DFT results

crystal & symmetry & system & theory & remark & result \\
\hline
Fe4CoSe8 & C2/m & - & r2SCAN & - & mean distance between the iron site and the 6 closest atoms 2.467 angstrom \\
H4MnO2Cl2 & C2/m & +1.5% uniaxial strain along [001] & CHGNet 0.3.0 (machine-learned potential) & not the ground state; doubtful: it relaxed to a cell whose proportions differ from the given one's by over 8% & strain energy 0.133 meV per atom; uniaxial stress (+ tensile, − compressive) 0.180 GPa \\
C4H12P10S8 & P-1 & - & r2SCAN+D3(BJ) & - & me* 1.48 m0 \\
magnesium lead sulfide MgPb3S4 & C2/m & +1% biaxial strain in the (001) plane & HSE06 & - & theoretical minimum direct band gap 1.874 eV; reciprocal of the direction-averaged inverse hole effective mass 0.241 m0; strain energy 1.425 meV per atom; mean in-plane stress σ∥ (positive = tensile) 0.976 GPa \\
gallium aluminum selenide GaAlSe2 & I4/mcm & - & r2SCAN & - & E_f -0.68 eV atom⁻¹ \\
cadmium arsenide CdAs2 & I4_122 & +1.6% biaxial strain in the (100) plane, other dimensions held & HSE06 & - & average nearest-neighbour interatomic distance 2.544 angstrom; shortest As–neighbor distance in the first coordination shell 2.438 angstrom; distance from As to its farthest first-shell neighbor 2.762 angstrom \\
intermetallic MnAl2 & P4/mmm & - & PBEsol+SOC & - & DOS within ~0.2 eV of EF 0.546 states/eV per atom; maximum local spin moment 1.399 μB; maximum on-site orbital magnetic moment (absolute value) 0.023 μB \\
intermetallic TaFeGa5 & P4/mmm & -1.5% biaxial strain in the (001) plane & optPBE-vdW & - & spectral reflectance at 589 nm 51.21 %; n at 589 nm 3.270; extinction coefficient k at 589 nm 2.928; n at 193 nm 1.268; extinction coefficient k at 193 nm 3.064 \\
delta′-NbN & - & +1.5% uniaxial strain along [11-20] & PET-OMat-S (machine-learned potential) & - & strain energy 3.207 meV per atom; uniaxial stress (+ tensile, − compressive) 6.155 GPa \\
CH4N2Te & Pnma & - & B3PW91 & - & theoretical minimum direct band gap 4.054 eV \\
In4Ga2Te3Se3 & P3m1 & at 8 GPa & r2SCAN+D4 & - & average volume per atom 26.0 Å³ per atom \\
intermetallic MgCoPb & P4/nmm & - & PBEsol & - & average volume per atom 18.6 Å³ per atom \\